Computed values

Compound, Symmetry, System, Theory, Remark, Specific surface energy [J m⁻²]
tetragonal RuRhNi2 (100) surface, I-4m2, 3.6-Å-thick slab, r2SCAN meta-GGA, -, 2.71
orthorhombic NiCuAl (001) surface, Cmcm, 9.5-Å-thick slab, DFT (PBEsol), -, 2.11
monoclinic Au4Ag (110) surface, C2/m, 10.3-Å-thick slab, SevenNet-l3i5 (machine-learned potential), doubtful, 0.92
beta-AgAlO2 (100) surface, -, 13.4-Å-thick slab, DFT-LDA, doubtful: it includes the strain energy of another functional's geometry, 1.55
TaNbCN, P3m1, "(11-20) surface, 4.5 Å film", MACE-MPA-0 (machine-learned potential), -, 2.48
Pd3Sb2, Ibam, "(010) surface, 21.7 Å film", HSEsol, doubtful: it includes the strain energy of another functional's geometry, 0.69
rhombohedral Zr2Ni3Sn2 (11-20) surface, R3m, 4.3-Å-thick slab, PET-OMat-S (machine-learned potential), -, 1.41
Ti2Pd3Ag, P4/mmm, "(101) surface, 11.0 Å film", DFT (PBEsol), -, 1.98
hexagonal YbPdPb (10-10) surface, P-62m, 6.8-Å-thick slab, BEEF-vdW, doubtful: it includes the strain energy of another functional's geometry, 0.82
Ta6RhPt5, Immm, "(001) surface, 11.8 Å film", HISS, doubtful: it includes the strain energy of another functional's geometry, 3.09
tetragonal Pd8Au (100) surface, I4/mmm, 8.3-Å-thick slab, DFT (PBEsol), -, 1.97
NaAuI3, C2/m, "(010) surface, 8.1 Å film", DFT (PBEsol), -, 0.10
hexagonal Mg5Cu (10-10) surface, P-62m, 4.6-Å-thick slab, SevenNet-0 (machine-learned potential), -, 0.69
Pb5CdS6, C2/m, "(010) surface, 18.5 Å film", BEEF-vdW, doubtful: it includes the strain energy of another functional's geometry, 0.43
rhombohedral Ni2Se3 (10-11) surface, R-3c, 10.0-Å-thick slab, HSE06 hybrid DFT, doubtful: it includes the strain energy of another functional's geometry, 0.51
Pt2Pd2Ni5, C2/m, "(100) surface, 10.4 Å film", r2SCAN meta-GGA, doubtful: it includes the strain energy of another functional's geometry, 2.16
tetragonal Ta2W3 (001) surface, P4/mmm, 8.0-Å-thick slab, HSE06 hybrid DFT, doubtful: it includes the strain energy of another functional's geometry, 4.85
tetragonal EuAgSeF (100) surface, P4/nmm, 10.2-Å-thick slab, HISS, doubtful: it includes the strain energy of another functional's geometry, 0.75
monoclinic CdSbSe2I (100) surface, C2/m, 13.5-Å-thick slab, r2SCAN meta-GGA, -, 0.19
trigonal CaAg2S2 (11-20) surface, P-3m1, 10.3-Å-thick slab, r2SCAN meta-GGA, -, 0.70
MgPb4Se5, C2/m, "(110) surface, 12.0 Å film", HSEsol, doubtful: it includes the strain energy of another functional's geometry, 0.42
trigonal TiSi2C3 (11-20) surface, P3m1, 4.7-Å-thick slab, PET-MAD-S 1.6+D3(BJ) (machine-learned potential), -, 2.70
tetragonal Tl2HgGeTe4 (001) surface, I-42m, 10.5-Å-thick slab, DFT-LDA, doubtful: it includes the strain energy of another functional's geometry, 0.61
CsZnAs, C2/m, "(010) surface, 10.4 Å film", HSE06 hybrid DFT, -, 0.43